First-principles data

wurtzite CdS (P63mc), interstitial Ru / r2SCAN+rVV10 with HSE06 band edges (remark: a lower state may be missing) / zero-phonon transition energy for hole capture by the q = 0 defect 1.75 eV / lattice relaxation energy for hole capture by the 0 charge state 0.39 eV / mean energy of the phonons coupled to hole capture by a centre of charge 0 25 meV / lower bound on the Huang–Rhys factor S for hole capture in charge state 0 15.7 / classical energy barrier for hole capture by multiphonon emission at charge 0 1.18 eV / PL FWHM (300 K, hole capture, initial charge 0) 0.35 eV
sinoite (disilicon dinitride oxide), B_Si / r2SCAN with HSE06 band edges + a polaron self-interaction correction (remark: this method missed its lab check on levels) / zero-phonon line (ZPL) for electron capture at q = 0 4.93 eV / E_rel (e⁻ capture at q = 0) 0.99 eV / average phonon energy ⟨ħω⟩ for electron trapping at a defect of charge 0 103 meV / HR factor S, lower limit (e⁻ capture, charge state 0) 9.6 / classical energy barrier to non-radiative electron capture by the defect in charge state 0 3.93 eV / emission linewidth at 300 K for electron capture by the 0 charge state 0.76 eV
dysprosia (Ia-3, #206), Zr_Dy, substitutional site 8a, coordination number 6 with O ligands, mean bond length at the site 2.28 Å / DD-RSH-CAM (remark: a lower state may be missing; this method missed its lab check on levels) / zero-phonon transition energy for hole capture by the q = 0 defect 6.08 eV / lattice relaxation energy for hole capture by the 0 charge state 1.26 eV / mean energy of the phonons coupled to hole capture by a centre of charge 0 57 meV / lower bound on the Huang–Rhys factor S for hole capture in charge state 0 22.2 / classical energy barrier for hole capture by multiphonon emission at charge 0 4.59 eV / emission peak energy for radiative hole capture in charge state 0 4.81 eV
α-Al2O3 (R-3c), Na on Al's site / DD-RSH-CAM / zero-phonon line (ZPL) for electron capture at q = -1 7.10 eV / E_rel (e⁻ capture at q = -1) 1.70 eV / average phonon energy ⟨ħω⟩ for electron trapping at a defect of charge -1 85 meV / HR factor S, lower limit (e⁻ capture, charge state -1) 20.0 / classical energy barrier to non-radiative electron capture by the defect in charge state -1 4.28 eV / luminescence peak if a centre of charge -1 captures an electron radiatively 5.40 eV
HZO (P-1, #2), Ge_Zr, chemically ordered alloy / r2SCAN with HSE06 band edges / zero-phonon transition energy for hole capture by the q = -2 defect 3.52 eV / lattice relaxation energy for hole capture by the -2 charge state 1.08 eV / mean energy of the phonons coupled to hole capture by a centre of charge -2 65 meV / lower bound on the Huang–Rhys factor S for hole capture in charge state -2 16.7 / classical energy barrier for hole capture by multiphonon emission at charge -2 1.38 eV / PL FWHM (300 K, hole capture, initial charge -2) 0.68 eV
m-hafnia, vanadium at the hafnium position / DD-RSH-CAM (remark: this method missed its lab check on levels) / zero-phonon line (ZPL) for electron capture at q = 0 4.22 eV / E_rel (e⁻ capture at q = 0) 1.35 eV / average phonon energy ⟨ħω⟩ for electron trapping at a defect of charge 0 83 meV / HR factor S, lower limit (e⁻ capture, charge state 0) 16.2 / classical energy barrier to non-radiative electron capture by the defect in charge state 0 1.53 eV / luminescence peak if a centre of charge 0 captures an electron radiatively 2.87 eV
α-quartz silicon dioxide, N_i / DD-RSH-CAM (remark: a lower state may be missing; this method missed its lab check on levels) / zero-phonon line (ZPL) for electron capture at q = +1 6.78 eV / E_rel (e⁻ capture at q = +1) 1.88 eV / average phonon energy ⟨ħω⟩ for electron trapping at a defect of charge +1 153 meV / HR factor S, lower limit (e⁻ capture, charge state +1) 12.3 / classical energy barrier to non-radiative electron capture by the defect in charge state +1 3.20 eV / luminescence peak if a centre of charge +1 captures an electron radiatively 4.90 eV
tetragonal perovskite BTO, Cr_Ti / HSE06 (remark: the perfect host is probably unstable at 0 K; a charge may not be stable; this method missed its lab check on levels) / zero-phonon line (ZPL) for electron capture at q = 0 2.19 eV / E_rel (e⁻ capture at q = 0) 1.38 eV / average phonon energy ⟨ħω⟩ for electron trapping at a defect of charge 0 77 meV / HR factor S, lower limit (e⁻ capture, charge state 0) 17.9 / classical energy barrier to non-radiative electron capture by the defect in charge state 0 0.12 eV / luminescence peak if a centre of charge 0 captures an electron radiatively 0.81 eV
cuprite (copper(I) oxide), Cl_i / HSE06 (remark: a lower state may be missing; may be too deep; this method missed its lab check on levels) / zero-phonon line (ZPL) for electron capture at q = 0 1.08 eV / E_rel (e⁻ capture at q = 0) 0.18 eV / average phonon energy ⟨ħω⟩ for electron trapping at a defect of charge 0 51 meV / HR factor S, lower limit (e⁻ capture, charge state 0) 3.5 / classical energy barrier to non-radiative electron capture by the defect in charge state 0 1.14 eV / luminescence peak if a centre of charge 0 captures an electron radiatively 0.90 eV
alpha-germanium monoselenide, Al_Ge / HSE06 (remark: a charge may not be stable; not checked against measurements) / zero-phonon transition energy for hole capture by the q = -1 defect 0.72 eV / lattice relaxation energy for hole capture by the -1 charge state 0.44 eV / mean energy of the phonons coupled to hole capture by a centre of charge -1 13 meV / lower bound on the Huang–Rhys factor S for hole capture in charge state -1 33.6 / classical energy barrier for hole capture by multiphonon emission at charge -1 0.04 eV
cubic zinc telluride, Ru_i / HSE06 (remark: a lower state may be missing; this method missed its lab check on levels) / zero-phonon line (ZPL) for electron capture at q = +1 1.53 eV / E_rel (e⁻ capture at q = +1) 0.34 eV / average phonon energy ⟨ħω⟩ for electron trapping at a defect of charge +1 15 meV / HR factor S, lower limit (e⁻ capture, charge state +1) 22.8 / classical energy barrier to non-radiative electron capture by the defect in charge state +1 1.05 eV / luminescence peak if a centre of charge +1 captures an electron radiatively 1.19 eV
Al7BN8 (Cm, #8), Be_B, chemically ordered alloy / r2SCAN with HSE06 band edges + a polaron self-interaction correction (remark: this method missed its lab check on levels) / zero-phonon line (ZPL) for electron capture at q = 0 4.02 eV / E_rel (e⁻ capture at q = 0) 1.05 eV / average phonon energy ⟨ħω⟩ for electron trapping at a defect of charge 0 69 meV / HR factor S, lower limit (e⁻ capture, charge state 0) 15.1 / classical energy barrier to non-radiative electron capture by the defect in charge state 0 2.12 eV / emission linewidth at 300 K for electron capture by the 0 charge state 0.68 eV
CuAu-I GaAlAs2, Mo_Al, chemically ordered alloy / DD-RSH-CAM / zero-phonon transition energy for hole capture by the q = 0 defect 1.02 eV / lattice relaxation energy for hole capture by the 0 charge state 0.25 eV / mean energy of the phonons coupled to hole capture by a centre of charge 0 25 meV / lower bound on the Huang–Rhys factor S for hole capture in charge state 0 10.2 / classical energy barrier for hole capture by multiphonon emission at charge 0 0.58 eV / emission peak energy for radiative hole capture in charge state 0 0.77 eV
anatase titania, Sn_Ti / DD-RSH-CAM (remark: a charge may not be stable) / zero-phonon line (ZPL) for electron capture at q = +1 3.33 eV / E_rel (e⁻ capture at q = +1) 1.48 eV / average phonon energy ⟨ħω⟩ for electron trapping at a defect of charge +1 61 meV / HR factor S, lower limit (e⁻ capture, charge state +1) 24.2 / classical energy barrier to non-radiative electron capture by the defect in charge state +1 0.57 eV / luminescence peak if a centre of charge +1 captures an electron radiatively 1.84 eV
wurtzite beryllia (P63mc, #186), vanadium at the beryllium position / DD-RSH-CAM (remark: this method missed its lab check on levels) / zero-phonon transition energy for hole capture by the q = 0 defect 6.50 eV / lattice relaxation energy for hole capture by the 0 charge state 1.37 eV / mean energy of the phonons coupled to hole capture by a centre of charge 0 103 meV / lower bound on the Huang–Rhys factor S for hole capture in charge state 0 13.3 / classical energy barrier for hole capture by multiphonon emission at charge 0 4.80 eV / emission peak energy for radiative hole capture in charge state 0 5.13 eV
molybdenite (molybdenum disulphide) (P63/mmc, #194), Co_Mo / HSE06 (remark: this method missed its lab check on levels) / zero-phonon transition energy for hole capture by the q = -2 defect 1.00 eV / lattice relaxation energy for hole capture by the -2 charge state 0.04 eV / emission peak energy for radiative hole capture in charge state -2 0.95 eV / PL FWHM (300 K, hole capture, initial charge -2) 0.11 eV
c-indium(III) oxide, F_i / HSE06 (remark: a lower state may be missing; this method missed its lab check on levels) / zero-phonon line (ZPL) for electron capture at q = 0 1.75 eV / E_rel (e⁻ capture at q = 0) 1.66 eV / average phonon energy ⟨ħω⟩ for electron trapping at a defect of charge 0 43 meV / HR factor S, lower limit (e⁻ capture, charge state 0) 38.4 / classical energy barrier to non-radiative electron capture by the defect in charge state 0 0.00 eV
corundum-type gallium(III) oxide, Fe_Ga / r2SCAN with HSE06 band edges (remark: a charge may not be stable; this method missed its lab check on levels) / zero-phonon line (ZPL) for electron capture at q = +1 3.04 eV / E_rel (e⁻ capture at q = +1) 1.07 eV / average phonon energy ⟨ħω⟩ for electron trapping at a defect of charge +1 75 meV / HR factor S, lower limit (e⁻ capture, charge state +1) 14.4 / classical energy barrier to non-radiative electron capture by the defect in charge state +1 0.90 eV / emission linewidth at 300 K for electron capture by the +1 charge state 0.70 eV
wurtzite aluminum nitride, Sr_Al / r2SCAN with HSE06 band edges + a polaron self-interaction correction (remark: this method missed its lab check on levels) / zero-phonon line (ZPL) for electron capture at q = 0 3.92 eV / E_rel (e⁻ capture at q = 0) 0.76 eV / average phonon energy ⟨ħω⟩ for electron trapping at a defect of charge 0 73 meV / HR factor S, lower limit (e⁻ capture, charge state 0) 10.4 / classical energy barrier to non-radiative electron capture by the defect in charge state 0 3.26 eV / emission linewidth at 300 K for electron capture by the 0 charge state 0.59 eV
rutile magnesium fluoride, Zr_Mg / r2SCAN with HSE06 band edges (remark: an unsure finite-size correction) / zero-phonon transition energy for hole capture by the q = +1 defect 5.26 eV / lattice relaxation energy for hole capture by the +1 charge state 1.77 eV / mean energy of the phonons coupled to hole capture by a centre of charge +1 63 meV / lower bound on the Huang–Rhys factor S for hole capture in charge state +1 28.2 / classical energy barrier for hole capture by multiphonon emission at charge +1 1.72 eV / PL FWHM (300 K, hole capture, initial charge +1) 0.86 eV
normal spinel magnesium aluminum oxide, Fe_Mg / HSE06 (remark: this method missed its lab check on levels) / zero-phonon line (ZPL) for electron capture at q = +1 3.78 eV / E_rel (e⁻ capture at q = +1) 1.21 eV / average phonon energy ⟨ħω⟩ for electron trapping at a defect of charge +1 91 meV / HR factor S, lower limit (e⁻ capture, charge state +1) 13.3 / classical energy barrier to non-radiative electron capture by the defect in charge state +1 1.37 eV / luminescence peak if a centre of charge +1 captures an electron radiatively 2.57 eV
HfSiO4 (I41/amd), As on O's site / r2SCAN with HSE06 band edges (remark: this method missed its lab check on levels) / zero-phonon transition energy for hole capture by the q = -1 defect 4.31 eV / lattice relaxation energy for hole capture by the -1 charge state 1.04 eV / mean energy of the phonons coupled to hole capture by a centre of charge -1 61 meV / lower bound on the Huang–Rhys factor S for hole capture in charge state -1 16.9 / classical energy barrier for hole capture by multiphonon emission at charge -1 2.58 eV / PL FWHM (300 K, hole capture, initial charge -1) 0.65 eV
ferroelectric LiNbO3 (R3c), S on O's site / r2SCAN with HSE06 band edges / zero-phonon line (ZPL) for electron capture at q = +1 2.79 eV / E_rel (e⁻ capture at q = +1) 0.99 eV / average phonon energy ⟨ħω⟩ for electron trapping at a defect of charge +1 57 meV / HR factor S, lower limit (e⁻ capture, charge state +1) 17.4 / classical energy barrier to non-radiative electron capture by the defect in charge state +1 0.81 eV / emission linewidth at 300 K for electron capture by the +1 charge state 0.63 eV
beta-silicon nitride, Nb_Si / r2SCAN with HSE06 band edges (remark: this method missed its lab check on levels) / zero-phonon line (ZPL) for electron capture at q = +1 3.03 eV / E_rel (e⁻ capture at q = +1) 0.64 eV / average phonon energy ⟨ħω⟩ for electron trapping at a defect of charge +1 107 meV / HR factor S, lower limit (e⁻ capture, charge state +1) 6.0 / classical energy barrier to non-radiative electron capture by the defect in charge state +1 2.20 eV / emission linewidth at 300 K for electron capture by the +1 charge state 0.63 eV
2H-WSe2 (P63/mmc), interstitial Zn / DD-RSH-CAM (remark: a lower state may be missing; this method missed its lab check on levels) / zero-phonon transition energy for hole capture by the q = 0 defect 0.88 eV / lattice relaxation energy for hole capture by the 0 charge state 0.02 eV / emission peak energy for radiative hole capture in charge state 0 0.85 eV / PL FWHM (300 K, hole capture, initial charge 0) 0.08 eV
rhombohedral germanium monotelluride, Zn_i / r2SCAN+rVV10 with HSE06 band edges (remark: a lower state may be missing; this method missed its lab check on levels) / zero-phonon line (ZPL) for electron capture at q = +1 0.48 eV / E_rel (e⁻ capture at q = +1) 0.46 eV
tungsten(VI) oxide (P21/c, #14), S_O, 4e Wyckoff site, 2 W neighbours, mean distance 1.97 Å / r2SCAN with HSE06 band edges (remark: a lower state may be missing) / zero-phonon transition energy for hole capture by the q = 0 defect 1.93 eV / lattice relaxation energy for hole capture by the 0 charge state 0.95 eV / mean energy of the phonons coupled to hole capture by a centre of charge 0 60 meV / lower bound on the Huang–Rhys factor S for hole capture in charge state 0 15.8 / classical energy barrier for hole capture by multiphonon emission at charge 0 0.25 eV / PL FWHM (300 K, hole capture, initial charge 0) 0.62 eV
BN (F-43m), interstitial Na / r2SCAN with HSE06 band edges (remark: the carriers may be the host's own; a lower state may be missing) / zero-phonon transition energy for hole capture by the q = 0 defect 4.77 eV / lattice relaxation energy for hole capture by the 0 charge state 1.65 eV / mean energy of the phonons coupled to hole capture by a centre of charge 0 82 meV / lower bound on the Huang–Rhys factor S for hole capture in charge state 0 20.0 / classical energy barrier for hole capture by multiphonon emission at charge 0 1.48 eV / PL FWHM (300 K, hole capture, initial charge 0) 0.90 eV
4H-silicon carbide, Mo_Si, substitutional site 2a, coordination number 4 with C ligands, mean bond length at the site 1.88 Å / r2SCAN with HSE06 band edges / zero-phonon line (ZPL) for electron capture at q = +1 1.77 eV / E_rel (e⁻ capture at q = +1) 0.30 eV / average phonon energy ⟨ħω⟩ for electron trapping at a defect of charge +1 93 meV / HR factor S, lower limit (e⁻ capture, charge state +1) 3.2 / classical energy barrier to non-radiative electron capture by the defect in charge state +1 1.81 eV / emission linewidth at 300 K for electron capture by the +1 charge state 0.40 eV
ordered Ge₀.₂₅Si₀.₇₅ (P4̄m2, #115), erbium-on-germanium substitution, alloy with an ordered atomic arrangement / r2SCAN with HSE06 band edges (remark: this method missed its lab check on levels) / zero-phonon line (ZPL) for electron capture at q = 0 0.73 eV / E_rel (e⁻ capture at q = 0) 0.11 eV / average phonon energy ⟨ħω⟩ for electron trapping at a defect of charge 0 24 meV / HR factor S, lower limit (e⁻ capture, charge state 0) 4.6 / classical energy barrier to non-radiative electron capture by the defect in charge state 0 0.87 eV / emission linewidth at 300 K for electron capture by the 0 charge state 0.18 eV
bixbyite yttria, Mg_i / HSE06 (remark: a lower state may be missing; this method missed its lab check on levels) / zero-phonon transition energy for hole capture by the q = +1 defect 4.75 eV / lattice relaxation energy for hole capture by the +1 charge state 1.25 eV / mean energy of the phonons coupled to hole capture by a centre of charge +1 50 meV / lower bound on the Huang–Rhys factor S for hole capture in charge state +1 24.8 / classical energy barrier for hole capture by multiphonon emission at charge +1 2.45 eV / emission peak energy for radiative hole capture in charge state +1 3.50 eV
Y3Al5O12 garnet, Na_i / DD-RSH-CAM (remark: a lower state may be missing; the carriers may be the host's own; this method missed its lab check on levels) / zero-phonon transition energy for hole capture by the q = 0 defect 7.27 eV / lattice relaxation energy for hole capture by the 0 charge state 1.13 eV / mean energy of the phonons coupled to hole capture by a centre of charge 0 60 meV / lower bound on the Huang–Rhys factor S for hole capture in charge state 0 18.7 / classical energy barrier for hole capture by multiphonon emission at charge 0 8.37 eV / emission peak energy for radiative hole capture in charge state 0 6.14 eV